Crystal & Space group & Theory & Result \\
\hline
Ga2 Pd2 Sr1 Y1 & P-3m1 & r2SCAN meta-GGA & volume 22 Å³ per atom \\
Bi2 Np1 Te6 Tl3 & C2/m & r2SCAN+rVV10 & hole mass (at 8° from c) 0.57 m_e; hole mass (at 8° from the normal to the bc plane) 0.91 m_e; hole mass (along b) 1.5 m_e \\